First-principles data

Q: What does r2SCAN give for rhombohedral Pd6Al (R-3m)?
A: The absorption of a small sphere in water (400 to 700 nm) is 19 μm²/μm³ and the absorption of a small sphere in water (700 to 1350 nm) is 4.4 μm²/μm³.

Task: estimate the r2SCAN+U result for CsFeCr2O8 (P-3).
Answer: Curie Weiss temperature -22 K

Task: estimate the r2SCAN+U result for triclinic MgZn2Mn3O8 (P1).
Answer: elastic constant (C44) 78.1 GPa, elastic constant (C55) 67.7 GPa, elastic constant (C66) 53.8 GPa, elastic constant (C14) -24.4 GPa, elastic constant (C15) 11.3 GPa and elastic constant (C16) -22.7 GPa

Task: estimate the r2SCAN+rVV10 result for orthorhombic RbKPdS2 (Imm2).
Answer: electrons per atom (filled shells, S 3p) 4.9 and band centre from the valence band top (filled shells, S 3p) -2.31 eV